Task: estimate the r2SCAN+rVV10 result for the reaction SiCl2(g) + H* → SiHCl2* (insertion in a surface bond) at a surface Sn atom next to Ge on H-passivated Ge(001)-(2×1) (in-plane supercell area 2.56 nm²).
Answer: transition-state interatomic distance of the Si–Sn bond made in the reaction 2.63 Å, transition-state interatomic distance of the Si–H bond made in the reaction 1.66 Å, d(Sn–H) at the TS (bond cleaved) 2.12 Å and lower bound on the size of the imaginary frequency along the reaction coordinate at the TS 303 cm-1